Computed values

crystal  space group  system  theory  remark  substitution energy [eV]
HfS₆TiZr  P3m1  point defect N_S (site 1 of 6), 1 in every 24 substituted  PET-OMat-S+D3(BJ) (machine-learned potential)  -  1.50
Mg3HgZn2Te6  P3m1  Tl substituting for Hg, 1 in 4  PBEsol  -  0.66
silver aluminum sulfide (AgAlS₂)  P3m1  point defect Nb_Ag, 1 in every 9 substituted  r2SCAN+rVV10  doubtful: it includes the strain energy of another functional's geometry  1.70
ordered In₀.₁₂₅Ga₀.₈₇₅N  Pm  point defect C_N (site 7 of 8), 1 in every 16 substituted  r2SCAN+D3(BJ)  -  3.62
AlB2-type vanadium diboride  -  point defect Cr_V, 1 in every 8 substituted  MS-B86bl  -  1.49
B3 zinc oxide  -  point defect Ag_Zn, 1 in every 16 substituted  optB88-vdW  doubtful: it includes the strain energy of another functional's geometry  3.90
KSbSr  P6₃/mmc  point defect Ca_K, 1 in every 16 substituted  r²SCAN  doubtful  0.78
Al₄Ga₂InN₇  R3m  point defect C_N (site 5 of 7), 1 in every 21 substituted  HSE06  doubtful: it includes the strain energy of another functional's geometry  3.92